Simulation summary

r²SCAN run on CdO (Fm-3m), +1.6% biaxial strain in the (001) plane, other dimensions held finished: average nearest-neighbor distance = 2.353 Å, min. O–1NN distance = 2.353 Å, distance from oxygen to the furthest atom in its first coordination sphere = 2.391 Å
GGA-PBEsol run on tetragonal Cu4Lu4O4SSe3 (P4mm), at the lattice parameters of La4Cu4O4SSe3 finished: average nearest-neighbor distance = 2.337 Å, mean bond length between the Lu site and its 4 nearest neighbours = 2.241 Å
r²SCAN run on monoclinic AlLuLa2O6 (P21/c), at the lattice parameters of La2LuScO6 finished: average nearest-neighbor distance = 2.118 Å, mean bond length between the Al site and its 6 nearest neighbours = 2.007 Å
HSE run on tetragonal GaAgSe2 (P-4m2), at the lattice parameters of AgAlSe2 finished: average nearest-neighbor distance = 2.483 Å, mean bond length between the Ga site and its 4 nearest neighbours = 2.431 Å
r²SCAN+D3(BJ) run on LiSO3F (C2/m), +1.5% biaxial strain in the (001) plane, other dimensions held finished: average nearest-neighbor distance = 1.541 Å, min. F–1NN distance = 1.573 Å, distance from fluorine to the furthest atom in its first coordination sphere = 1.573 Å
GGA-PBEsol run on tetragonal Pd2Pt2Co (I4mm), at the lattice parameters of CoPt2Ni2 finished: average nearest-neighbor distance = 2.539 Å, mean bond length between the Pd site and its 12 nearest neighbours = 2.620 Å
GGA-PBEsol run on tetragonal LaNa2Ba (P4/mmm), at the lattice parameters of BaCa2La finished: average nearest-neighbor distance = 3.771 Å, mean bond length between the Na site and its 13 nearest neighbours = 4.008 Å
r²SCAN run on TaTiSi2 (Pmn21), on the lattice of ZrTiSi2 finished: average nearest-neighbor distance = 2.548 Å, mean bond length between the Ta site and its 7 nearest neighbours = 2.720 Å
r²SCAN run on wurtzite CdSe (P63mc), +2% biaxial strain in the (10-10) plane, other dimensions held finished: average nearest-neighbor distance = 2.687 Å, min. Cd–1NN distance = 2.687 Å, distance from cadmium to the furthest atom in its first coordination sphere = 2.703 Å
r²SCAN run on CaMg2P2O8 (P-3), on the lattice of SrMg2P2O8 finished: average nearest-neighbor distance = 1.673 Å, mean bond length between the Ca site and its 6 nearest neighbours = 2.498 Å
r²SCAN run on V2Si (I4/mcm), on the lattice of Mo2Si finished: average nearest-neighbor distance = 2.518 Å, mean bond length between the V site and its 15 nearest neighbours = 2.912 Å
HSE run on NaAlAsH (P63mc), on the lattice of NaAlPH finished: average nearest-neighbor distance = 2.020 Å, mean bond length between the As site and its 3 nearest neighbours = 2.396 Å
r²SCAN run on tetragonal IrO2 (P42/mnm), [110] axis strained by +2%, remaining dimensions unchanged finished: average nearest-neighbor distance = 1.975 Å, min. Ir–1NN distance = 1.957 Å, distance from iridium to the furthest atom in its first coordination sphere = 2.011 Å
r²SCAN run on rhombohedral Pd3CdMgSi (R3m), [1-100] axis strained by +1.6%, remaining dimensions unchanged finished: average nearest-neighbor distance = 2.572 Å, min. Si–1NN distance = 2.454 Å, distance from silicon to the furthest atom in its first coordination sphere = 2.467 Å
GGA-PBEsol run on rhombohedral Al2Ca3Te6 (R3), (0001) in-plane biaxial strain of -3%, no out-of-plane cell relaxation finished: average nearest-neighbor distance = 2.712 Å, min. Al–1NN distance = 2.560 Å, distance from aluminum to the furthest atom in its first coordination sphere = 2.676 Å
GGA-PBEsol run on orthorhombic AlGa2N2P (Imm2), (001) in-plane biaxial strain of +2.4%, no out-of-plane cell relaxation finished: average nearest-neighbor distance = 2.019 Å, min. P–1NN distance = 2.313 Å, distance from phosphorus to the furthest atom in its first coordination sphere = 2.347 Å